Computed values

With r2SCAN meta-GGA, we obtain for InAlP2 (P-4m2) with Te on 3.12% of the P sites (6.8×10²⁰ cm⁻³) (ordered alloy, periodic array of neutral dopants, at the undoped r2SCAN lattice, no spin-orbit coupling) (remark: not checked against measurements; the sampled k-points may miss some valleys) an EF − EC of 0.266 eV.

Calculations on the F-43m phase of BAs with Ge-for-B substitution at 6.25% of the B positions (doping level 2.3×10²¹ cm⁻³) (periodic dopants in the neutral charge state, lattice vectors of the r2SCAN-relaxed undoped host, spin-orbit effects omitted) with TASK on r2SCAN geometries (remark: not checked against measurements) yield an εF − εc for the undoped host with a jellium background at matched electron concentration of 0.468 eV.

Calculations on c-SrTiO3:Y (Pm-3m) with Y_Sr on 6.25% of Sr sites, 1.0×10²¹ cm⁻³ (periodic dopants in the neutral charge state, lattice vectors of the r2SCAN-relaxed undoped host, spin-orbit effects omitted) with r2SCAN meta-GGA (remark: not checked against measurements; forms that distort the whole host were lower) yield an EF − EC of 0.154 eV.

With LAK on r2SCAN geometries, we obtain for cubic SrTiO3 (Pm-3m) with Cl on 2.08% of the O sites (1.0×10²¹ cm⁻³) (periodic array of neutral dopants, at the undoped r2SCAN lattice, no spin-orbit coupling) (remark: not checked against measurements; forms that distort the whole host were lower) an EF − EC (rigid-band approximation, undoped host at the same electron concentration) of 0.147 eV and a rigid-band DOS at EF of the host at the same n-type carrier concentration of 1.3e+22 per eV per cm³.

With r2SCAN meta-GGA, we obtain for GaAs (F-43m) at a substitutional Hf doping level of 3.4×10²⁰ cm⁻³ (Ga-site dopant fraction x = 1.56%) (periodic dopants in the neutral charge state, lattice vectors of the r2SCAN-relaxed undoped host, spin-orbit effects omitted) (remark: not checked against measurements; the sampled k-points may miss some valleys; dopant states pin the Fermi level, so the carrier count is an estimate) an EF − EC of 0.315 eV.

With TASK on r2SCAN geometries, we obtain for P63mc AlN containing 1.3×10²¹ cm⁻³ of O_N substitutional defects (2.78% of N sites) (periodic dopants in the neutral charge state, lattice vectors of the r2SCAN-relaxed undoped host, spin-orbit effects omitted) (remark: not checked against measurements) an EF − EC (rigid-band approximation, undoped host at the same electron concentration) of 0.830 eV and a rigid-band DOS at EF of the host at the same n-type carrier concentration of 8.9e+21 per eV per cm³.

Calculations on CdSe:Ga (wurtzite, P6₃mc) with Ga replacing 2.78% of the Cd atoms (4.9×10²⁰ cm⁻³) (ordered neutral dopants, r2SCAN+rVV10 lattice parameters of the pristine host, spin-orbit coupling neglected) with r2SCAN meta-GGA (remark: not checked against measurements) yield an EF − EC (rigid-band approximation, undoped host at the same electron concentration) of 1.096 eV and a rigid-band DOS at EF of the host at the same n-type carrier concentration of 1.1e+21 per eV per cm³.

With TASK on r2SCAN geometries, we obtain for α-Ga2O3 (R-3c) doped with H on 2.08% of the O sites (1.3×10²¹ cm⁻³) (periodic dopants in the neutral charge state, lattice vectors of the r2SCAN-relaxed undoped host, spin-orbit effects omitted) (remark: not checked against measurements) an εF − εc for the undoped host with a jellium background at matched electron concentration of 1.214 eV.

With TASK on r2SCAN geometries, we obtain for Zn2SnO4 (P4122) with F on 1.56% of the O sites (7.7×10²⁰ cm⁻³) (periodic array of neutral dopants, site beside 3 Zn and 1 Sn, at the undoped r2SCAN lattice, site symmetry 1, no spin-orbit coupling) (remark: not checked against measurements; another form is close in energy, and other methods may prefer it) an EF − EC of 0.879 eV.

With r2SCAN meta-GGA, we obtain for Mo-doped MgZnO2 (Pmc2₁), 6.25% Mo_Zn, 1.3×10²¹ cm⁻³ (ordered alloy, periodic array of neutral dopants, at the undoped r2SCAN lattice, site symmetry 1, no spin-orbit coupling) (remark: not checked against measurements; another form is close in energy, and other methods may prefer it; dopant states pin the Fermi level, so the carrier count is an estimate) an EF − EC of 0.409 eV.

With LAK on r2SCAN geometries, we obtain for heavily silicon-doped GaAlAs2 (P-4m2) with 12.5% gallium-site substitution (1.4×10²¹ cm⁻³) (ordered alloy, periodic dopants in charge state q = 0, undoped lattice parameters from r2SCAN, w/o SOC) (remark: not checked against measurements) an EF − EC (rigid-band approximation, undoped host at the same electron concentration) of 0.498 eV and a rigid-band DOS at EF of the host at the same n-type carrier concentration of 7.5e+21 per eV per cm³.

Calculations on the F-43m phase of GaP with Se-for-P substitution at 6.25% of the P positions (doping level 1.5×10²¹ cm⁻³) (periodic dopants in the neutral charge state, lattice vectors of the r2SCAN-relaxed undoped host, spin-orbit effects omitted) with LAK on r2SCAN geometries (remark: not checked against measurements; the sampled k-points may miss some valleys) yield an EF − EC of 0.319 eV.

With r2SCAN meta-GGA, we obtain for cubic SrTiO3 (Pm-3m) with Cl on 4.17% of the O sites (2.1×10²¹ cm⁻³) (periodic array of neutral dopants, at the undoped r2SCAN lattice, no spin-orbit coupling) (remark: not checked against measurements; forms that distort the whole host were lower) an εF − εc for the undoped host with a jellium background at matched electron concentration of 0.227 eV.

With TASK on r2SCAN geometries, we obtain for c-BN:Ge (F-43m) with Ge_B on 3.12% of B sites, 2.7×10²¹ cm⁻³ (periodic dopants in the neutral charge state, lattice vectors of the r2SCAN-relaxed undoped host, spin-orbit effects omitted) (remark: not checked against measurements) an EF − EC (rigid-band approximation, undoped host at the same electron concentration) of 0.785 eV and a rigid-band DOS at EF of the host at the same n-type carrier concentration of 5.5e+21 per eV per cm³.

Calculations on Zn2SnO4 (P4122):Sb_Sn 25%, 3.1×10²¹ cm⁻³ (periodic dopants in the neutral charge state, lattice vectors of the r2SCAN-relaxed undoped host, spin-orbit effects omitted) with LAK on r2SCAN geometries (remark: not checked against measurements) yield an εF − εc for the undoped host with a jellium background at matched electron concentration of 1.916 eV.

Calculations on Ga-doped MgZnO2 (Pmc2₁), 6.25% Ga_Mg, 1.3×10²¹ cm⁻³ (ordered alloy, periodic dopants in charge state q = 0, undoped lattice parameters from r2SCAN, w/o SOC) with TASK on r2SCAN geometries (remark: not checked against measurements) yield an EF − EC of 0.997 eV.

With r2SCAN meta-GGA, we obtain for InAlP2 (P-4m2) with a substitutional Si concentration of 6.8×10²⁰/cm³ (6.25% of Al lattice sites) (ordered alloy, periodic dopants in charge state q = 0, undoped lattice parameters from r2SCAN, w/o SOC) (remark: not checked against measurements) an EF − EC (rigid-band approximation, undoped host at the same electron concentration) of 0.264 eV and a rigid-band DOS at EF of the host at the same n-type carrier concentration of 4.8e+21 per eV per cm³.

With TASK on r2SCAN geometries, we obtain for anatase TiO2 (I41/amd) doped with Cl on 0.781% of the O sites (4.6×10²⁰ cm⁻³) (periodic neutral dopants, r2SCAN lattice of the undoped material, dopant site symmetry m, SOC not included) (remark: not checked against measurements; another form is close in energy, and other methods may prefer it) an EF − EC of 0.193 eV.

With r2SCAN meta-GGA, we obtain for α-Ga2O3 (R-3c) doped with Cl on 2.08% of the O sites (1.3×10²¹ cm⁻³) (periodic dopants in the neutral charge state, lattice vectors of the r2SCAN-relaxed undoped host, spin-orbit effects omitted) (remark: not checked against measurements) an EF − EC (rigid-band approximation, undoped host at the same electron concentration) of 1.280 eV and a rigid-band DOS at EF of the host at the same n-type carrier concentration of 2e+21 per eV per cm³.

With HSE06 on r2SCAN geometries, we obtain for rutile GeO2 (P42/mnm) doped with Sb on 6.25% of the Ge sites (2.2×10²¹ cm⁻³) (periodic dopants in the neutral charge state, lattice vectors of the r2SCAN-relaxed undoped host, spin-orbit effects omitted) (remark: not checked against measurements) an EF − EC (rigid-band approximation, undoped host at the same electron concentration) of 1.595 eV and a rigid-band DOS at EF of the host at the same n-type carrier concentration of 2.9e+21 per eV per cm³.

Calculations on BP (F-43m) at a substitutional Te doping level of 6.7×10²⁰ cm⁻³ (P-site dopant fraction x = 1.56%) (periodic dopants in the neutral charge state, lattice vectors of the r2SCAN-relaxed undoped host, spin-orbit effects omitted) with LAK on r2SCAN geometries (remark: not checked against measurements) yield an εF − εc for the undoped host with a jellium background at matched electron concentration of 0.188 eV.

With TASK on r2SCAN geometries, we obtain for In-doped MgZnO2 (Pmc2₁), 12.5% In_Zn, 2.6×10²¹ cm⁻³ (ordered alloy, periodic dopants in charge state q = 0, undoped lattice parameters from r2SCAN, w/o SOC) (remark: not checked against measurements; the Fermi level is uncertain) an EF − EC of 1.246 eV.

With r2SCAN meta-GGA, we obtain for substitutionally In-doped w-CdSe (P6_3mc), In on 6.25% of the Cd sites, 1.1×10²¹ cm⁻³ (ordered neutral dopants, r2SCAN+rVV10 lattice parameters of the pristine host, spin-orbit coupling neglected) (remark: not checked against measurements) an EF − EC (rigid-band approximation, undoped host at the same electron concentration) of 1.498 eV and a rigid-band DOS at EF of the host at the same n-type carrier concentration of 2.2e+21 per eV per cm³.

With TASK on r2SCAN geometries, we obtain for MgZnO2 (space group 26, Pmc2₁) with an W concentration of 6.6×10²⁰ cm⁻³ on Mg sites (3.12% of them) (ordered alloy, periodic neutral dopants, undoped r2SCAN lattice, site symmetry m, no SOC) (remark: not checked against measurements; another form is close in energy, and other methods may prefer it) an εF − εc for the undoped host with a jellium background at matched electron concentration of 0.691 eV.

Calculations on cubic SrTiO3 (Pm-3m) with Y on 3.7% of the Sr sites (6.2×10²⁰ cm⁻³) (periodic array of neutral dopants, at the undoped r2SCAN lattice, no spin-orbit coupling) with r2SCAN meta-GGA (remark: not checked against measurements; forms that distort the whole host were lower) yield an εF − εc for the undoped host with a jellium background at matched electron concentration of 0.112 eV.

Calculations on antimony-doped diamond (Fd-3m, 1.56% of C sites substituted, 2.8×10²¹ cm⁻³) (periodic dopants in the neutral charge state, lattice vectors of the r2SCAN-relaxed undoped host, spin-orbit effects omitted) with LAK on r2SCAN geometries (remark: not checked against measurements) yield an EF − EC (rigid-band approximation, undoped host at the same electron concentration) of 0.411 eV and a rigid-band DOS at EF of the host at the same n-type carrier concentration of 1.1e+22 per eV per cm³.

Calculations on InGaZnO4:As (R3m, 11.1% substitution on the Zn site, [As] = 1.4×10²¹ cm⁻³) (crystal with Ga and Zn in separate layers, ordered array of neutral dopants, lattice fixed at undoped r2SCAN, site symmetry 1, no SOC) with r2SCAN meta-GGA (remark: not checked against measurements; another form is close in energy, and other methods may prefer it) yield an EF − EC (rigid-band approximation, undoped host at the same electron concentration) of 1.338 eV and a rigid-band DOS at EF of the host at the same n-type carrier concentration of 2.1e+21 per eV per cm³.

Calculations on 3C-SiC (F-43m) containing 1.5×10²¹ cm⁻³ of substitutional S_C (3.12% of the C sublattice) (periodic dopants in the neutral charge state, lattice vectors of the r2SCAN-relaxed undoped host, spin-orbit effects omitted) with LAK on r2SCAN geometries (remark: not checked against measurements; the Fermi level is uncertain) yield an EF − EC of 0.740 eV.

Calculations on c-BN:O (F-43m) with O_N on 1.56% of N sites, 1.3×10²¹ cm⁻³ (periodic dopants in the neutral charge state, lattice vectors of the r2SCAN-relaxed undoped host, spin-orbit effects omitted) with TASK on r2SCAN geometries (remark: not checked against measurements) yield an εF − εc for the undoped host with a jellium background at matched electron concentration of 0.510 eV.